Ge(SiH₃)(OH)₂-SiH₃ + H₂O₂ reaction in water (Ge–Si bond oxidation, cluster model of SiGe), no further explicit waters, etchant at 1 mol/L, one-step oxidation; PBE0-D3(BJ)/SMD//B3LYP-D4 (remark: this method missed its lab check; B3LYP-D4 and ωB97M-V disagree, so the saddle may be misplaced; a lower path may exist; ωB97M-V's barriers for Ge and SiGe are far above those from measured etch rates); Gibbs energy barrier at 25 °C (largest rise from the reactants or any minimum reached first): 133.0 kJ/mol; log10 of the Eyring rate per bond in s⁻¹ (25 °C, 1 mol/L of etchant): -10.5
Si–C bond cleavage by HF in the low-k organosilicate cluster model Si(OSiH₃)₂(OH)-CH₃ in aqueous solution, 3 added explicit waters, c(etchant) = 1 mol/L, along the associative path; LC-ωPBE-D3(BJ)/SMD//B3LYP-D4 (remark: this method missed its lab check); Gibbs energy barrier at 25 °C (largest rise from the reactants or any minimum reached first): 174.4 kJ/mol; log10 of the Eyring rate per bond in s⁻¹ (25 °C, 1 mol/L of etchant): -17.8
aqueous hydrolysis of the Si-O bond of Si(NH₂)₃-OSiH₃ (SiON cluster model) assisted by H₃PO₄, 3 added explicit waters, c(etchant) = 1 mol/L, along the associative path; ωB97M-V/C-PCM//B3LYP-D4 (remark: this method missed its lab check; probably overstates the barrier, as another protonated group would leave first); Gibbs energy barrier at 25 °C (largest rise from the reactants or any minimum reached first, even off the path): 110.6 kJ/mol; log10 of the Eyring rate per bond in s⁻¹ (25 °C, 1 mol/L of etchant): -6.6
reaction of Sc(OH)₂(H₂O)–NHSc(OH)₂(H₂O) (model compound for ScN) with HF and the H₃O⁺ ion that cleaves the Sc–N linkage in water, 3 additional explicit water molecules, 1 M preassociated etchant, incoming ligand binds to the metal first; PBE0-D3(BJ)/SMD//B3LYP-D4 (remark: this method missed its lab check; rough, as its top isn't a saddle; the metal has fewer neighbors than in many solids, so may react far more easily than its film; the metal may hold too few waters; ωB97M-V's barriers on metals are below measured ones; forms with a further bridge, which can be much lower, were left out); Gibbs energy barrier at 25 °C (largest rise from the reactants or any minimum reached first): 62.9 kJ/mol; log10 of the Eyring rate per bond in s⁻¹ (25 °C, 1 mol/L of preassociated etchant): 1.8
H₂SO₄-aided reaction of Si(NH₂)₂(OH)-NHSiH₃ (SiN cluster model) with liquid water to break the Si-N bond, 1 M pre-complexed etchant, +3 explicit H2O, associative route, alternative to the lowest route found; r2SCAN-D4/SMD//B3LYP-D4 (remark: this method missed its lab check; ωB97M-V's Si-N barriers are far below those from measured etch rates); Gibbs energy barrier at 25 °C (largest rise from the reactants or any minimum reached first): 43.3 kJ/mol
the aqueous cleavage of the Hf-N bond of Hf(NH2)3-NHHf(NH2)3 (a cluster model of a nitrogen-rich nitride of Hf) by HF with H3O⁺, 3 further explicit waters, etchant at 1 mol/L, its parts already together, a path on which the metal first binds the new group; PBE0-D3(BJ)/SMD//B3LYP-D4 (remark: this method missed its lab check; the metal has fewer neighbors than in many solids, so may react far more easily than its film; the metal may hold too few waters; ωB97M-V's barriers on metals are below measured ones; forms with a further bridge, which can be much lower, were left out); Gibbs energy barrier at 25 °C (largest rise from the reactants or any minimum reached first): 41.3 kJ/mol; log10 of the Eyring rate per bond in s⁻¹ (25 °C, 1 mol/L of preassociated etchant): 5.6
Si–O scission (cluster: Si(CH₃)₂(OH)-OSi(OH)₃, model for: low-k SiCOH, etchant: aq. HF with H₃O⁺), 1 M pre-complexed etchant, +3 explicit H2O, associative route, alternative to the lowest route found; r2SCAN-D4/SMD//B3LYP-D4 (remark: this method missed its lab check); Gibbs energy barrier at 25 °C (largest rise from the reactants or any minimum reached first): 81.2 kJ/mol
SiF₃-OSi(NH₂)₃ + OH⁻ reaction in water (Si–O cleavage, silicon oxynitride cluster model), 1 M etchant, 3 more waters treated explicitly, associative channel, distinct from the lowest-lying path found; PBE0-D3(BJ)/SMD//B3LYP-D4 (remark: this method missed its lab check); Gibbs energy barrier at 25 °C (largest rise from the reactants or any minimum reached first): 62.8 kJ/mol
the aqueous cleavage of the W-O bond of WO2(OH)-OWO2OH (a cluster model of WO3) by HF2⁻, 3 further explicit waters, etchant at 1 mol/L, a path on which the metal first binds the new group; PBE0-D3(BJ)/SMD//B3LYP-D4 (remark: this method missed its lab check; rough, as its top isn't a saddle; the metal has fewer neighbors than in many solids, so may react far more easily than its film; the metal may hold too few waters; ωB97M-V's barriers on metals are below measured ones; forms with a further bridge, which can be much lower, were left out); Gibbs energy barrier at 25 °C (largest rise from the reactants or any minimum reached first): 36.3 kJ/mol; log10 of the Eyring rate per bond in s⁻¹ (25 °C, 1 mol/L of etchant): 6.4
the aqueous cleavage of the V-O bond of VO(OH)2-OVO(OH)2 (a cluster model of V2O5) by H3PO4, 3 further explicit waters, etchant at 1 mol/L, an alternative to the lowest path found, a path on which the metal first binds the new group; ωB97M-V/SMD//B3LYP-D4 (remark: this method missed its lab check; the metal has fewer neighbors than in many solids, so may react far more easily than its film; the metal may hold too few waters; ωB97M-V's barriers on metals are below measured ones; forms with a further bridge, which can be much lower, were left out); Gibbs energy barrier at 25 °C (largest rise from the reactants or any minimum reached first): 51.6 kJ/mol
aqueous cleavage of the Si-O bond of SiF3-OSi(CH3)3 (a cluster model of a silylated oxide or low-k film) by water, 3 additional explicit water molecules, pure water, associative mechanism; PBE0-D3(BJ)/SMD//B3LYP-D4 (remark: this method missed its lab check; a lower path may exist); Gibbs energy barrier at 25 °C (largest rise from the reactants or any minimum reached first): 76.2 kJ/mol; log10 of the Eyring rate per bond in s⁻¹ (25 °C, in pure water): -0.6
the aqueous cleavage of the Y-O bond of YF2(H2O)-OY(OH)2(H2O) (a cluster model of Y2O3) by HF, 3 further explicit waters, etchant at 1 mol/L, an alternative to the lowest path found, a path on which the metal first binds the new group; ωB97M-V/SMD//B3LYP-D4 (remark: this method missed its lab check; the metal has fewer neighbors than in many solids, so may react far more easily than its film; the metal may hold too few waters; ωB97M-V's barriers on metals are below measured ones; forms with a further bridge, which can be much lower, were left out); Gibbs energy barrier at 25 °C (largest rise from the reactants or any minimum reached first): 52.4 kJ/mol
the aqueous cleavage of the Si-O bond of Si(OH)3-OAl(OH)2(H2O) (a cluster model of a silicate of Al) by H3PO4, 3 further explicit waters, etchant at 1 mol/L, associative path; ωB97M-V/C-PCM//B3LYP-D4 (remark: this method missed its lab check; the metal has fewer neighbors than in many solids, so may react far more easily than its film; the metal may hold too few waters; forms with a further bridge, which can be much lower, were left out); Gibbs energy barrier at 25 °C (largest rise from the reactants or any minimum reached first): 55.4 kJ/mol; log10 of the Eyring rate per bond in s⁻¹ (25 °C, 1 mol/L of etchant): 3.1
splitting of the silicon–nitrogen bond of Si(NH₂)₂-NH in the Si(NH₂)₂NH(SiH₂NH)₂ ring, a molecular model of silicon nitride, on reaction with H₃PO₄ in water, 3 added explicit waters, c(etchant) = 1 mol/L, along the associative path; LC-ωPBE-D3(BJ)/SMD//B3LYP-D4 (remark: this method missed its lab check; ωB97M-V's Si-N barriers are far below those from measured etch rates); Gibbs energy barrier at 25 °C (largest rise from the reactants or any minimum reached first): 15.6 kJ/mol; log10 of the Eyring rate per bond in s⁻¹ (25 °C, 1 mol/L of etchant): 10.1
aqueous cleavage of the Si-Si bond of Si(OH)3-SiH2BH3⁻ (a cluster model of boron-doped silicon) by F⁻, 3 added explicit waters, c(etchant) = 1 mol/L, along the associative path; PBE0-D3(BJ)/SMD//B3LYP-D4 (remark: this method missed its lab check; continuum solvation is poor at so high a charge); Gibbs energy barrier at 25 °C (largest rise from the reactants or any minimum reached first): 112.9 kJ/mol; log10 of the Eyring rate per bond in s⁻¹ (25 °C, 1 mol/L of etchant): -7.0
aqueous cleavage of the Si-Si bond of SiH-Si at a corner of a ten-atom cage cut from silicon and capped with H, as on a (111) face (a cluster model of silicon) by HF, 3 added explicit waters, c(etchant) = 1 mol/L, along the associative path; ωB97M-V/SMD//B3LYP-D4 (remark: this method missed its lab check); Gibbs energy barrier at 25 °C (largest rise from the reactants or any minimum reached first): 124.5 kJ/mol; log10 of the Eyring rate per bond in s⁻¹ (25 °C, 1 mol/L of etchant): -9.0; log10 of the second-order Eyring rate constant per bond in L mol⁻¹ s⁻¹ (25 °C, dilute limit): -9.0